Computed values

the reaction NH3* → NH2* + H* on Mo(110) precovered with 3.6 Br per nm², 1.12 nm² cell; harmonic transition-state theory on r2SCAN+rVV10//rev-vdW-DF2 (remark: the same calculation in rev-vdW-DF2 missed its lab check on clean surfaces' barriers); log10 of the forward rate constant in s⁻¹ (200 °C): 6.1; log10 of the forward rate constant in s⁻¹ (300 °C): 7.2; log10 of the forward rate constant in s⁻¹ (400 °C): 8.0; log10 of the backward rate constant in s⁻¹ (300 °C, per site at unit coverages): -0.7
HCOOH* dissociation to CHOH* + O* on CO/Ru(0001) with 5.9 CO species/nm², 1.02 nm² surface supercell; harmonic transition-state theory on r2SCAN+rVV10//rev-vdW-DF2 (remark: the same calculation in rev-vdW-DF2 missed its lab check on clean surfaces' barriers); log10 of the forward rate constant in s⁻¹ (200 °C): 2.7; log10 of the forward rate constant in s⁻¹ (300 °C): 4.4; log10 of the forward rate constant in s⁻¹ (400 °C): 5.6